Computed values

With MACE-MPA-0 (machine-learned potential), we obtain for ordered Cs0.5Rb0.5YO2 (No. 187) a formation energy from the elements of -2.78 eV per atom.
With hybrid DFT (HSE06), we obtain for TaTiFe4 (No. 216) (remark: doubtful: it includes the strain energy of another functional's geometry) a formation energy from the elements of -0.04 eV per atom.
Calculations on CuSi2P3 (Imm2) with PET-OMAD-S (machine-learned potential) yield a formation energy from the elements of -0.24 eV per atom.
Calculations on hafnium(IV) nitride (No. 166) with hybrid DFT (HSE06) yield a formation energy from the elements of -1.65 eV per atom.
With hybrid DFT (HSE06), we obtain for IrAl3 (No. 13) (remark: doubtful: it includes the strain energy of another functional's geometry) a formation energy from the elements of -0.58 eV per atom.
Calculations on TaV3P2 (No. 107) with DFT (r2SCAN) yield a formation energy from the elements of -0.80 eV per atom.
With DFT (LDA), we obtain for AgPd5Al4 (No. 123) a formation energy from the elements of -0.80 eV per atom.
Calculations on Ag2Bi2O2SSe (P4mm) with rVV10 yield a formation energy from the elements of -0.73 eV per atom.